First-principles data

Within HSE, a neutral P vacancy (V_P) (site 2 of 6) in Ga3Al4P6Sb in R3m, No. 160 (calculated in a cell of 42 atoms) is found to have a computed largest spacing between adjacent energy levels near the Fermi level of 0.216 eV and a computed electronic gap between occupied and empty levels of 0.000 eV.
Ag3ZrSe4 in Fmm2, No. 42 was studied in GGA-PBEsol, where its volume per atom equals 26.3 Å³ per atom.
A (100) film of WPd3 (about 9 Å thick ({0001} on the underlying hexagonal axes), with Ni for the outermost Pd) was studied in HSE, where its density of states N(E) averaged over approximately EF ± 0.2 eV equals 0.609 states/eV per atom.
Si on the Ga site (Si_Ga) (site 1 of 2) in Sr3GaSb3 in P2_1/c, No. 14 (1 out of 8) was studied in GGA-PBEsol, where its substitution energy equals 1.05 eV.
Within GGA-PBEsol, a neutral Si-on-Ni antisite (4-fold site) in LaNi2Si2 in P4/nmm (30-atom cell, from the pure elements) is found to have a defect formation enthalpy ΔHf of -0.03 eV.
A neutral Mg vacancy (V_Mg) in EuMg2Sb2 in P-3m1, No. 164 (30-atom cell, chemical potentials of the pure elements) was studied in r²SCAN, where its defect formation enthalpy ΔHf equals 1.63 eV.
Pt on the Al site (Pt_Al) in Heusler MnFe2Al in Fm-3m, No. 225 (Pt doping level: 12.5%) was studied in GGA-PBEsol (remark: not the ground state), where its unit cell dimension a equals 5.619 Å, its mean distance between the dopant and its 8 nearest neighbours equals 2.478 Å and its atomic volume change ΔΩ/Ω0 equals 1.012 %.
Within r²SCAN, Al substituting for Cu in Cu2HgSnS4 in I-42m (1 in 8) is found to have a substitution energy of -0.04 eV.
Ni3Pt5Pd6Al2 in C2, No. 5 was studied in HSEsol, where its DOS spin polarization near EF equals -31.18 % and its highest spin moment of any atom equals 1.329 μB.
A sheet of InSb5Te9 in Cm, No. 8 (2-layer-thick film) was studied in HSE06+D3, where its computed direct band gap equals 0.787 eV.
Fe on the Ru site (Fe_Ru) (site 2 of 2) in RuCu3O6 in R-3, No. 148 (1 out of 4) was studied in r²SCAN, where its density of states N(E) averaged over approximately EF ± 0.4 eV equals 0.402 states/eV per atom, its DOS spin polarization near EF equals -20.04 %, its net spin magnetisation per cell equals 3.953 μB and its highest spin moment of any atom equals 2.172 μB.
Within HSE, LaCoSi3 in I4mm, No. 107 is found to have a computed Eg of 0.00 eV.
Within GGA-PBEsol, La5NO2Se2S2 in C2/m, No. 12 is found to have a volume per atom of 22.1 Å³ per atom.
PtNiCu2Al6(010) surface in Cm, No. 8 (6.2-Å-thick slab) was studied in MS0, where its density of states N(E) averaged over approximately EF ± 0.2 eV equals 0.397 states/eV per atom.
Within HSE03, Rh2NiInB in P4/mmm, No. 123 (remark: doubtful: the average over energy may be far from the value at the Fermi level itself, and can even change the other way) is found to have a density of states N(E) averaged over approximately EF ± 0.4 eV of 0.190 states/eV per atom.
Within HSE, a sheet of Zr4SnSe10 is found to have a valence band maximum below the vacuum level of 6.28 eV.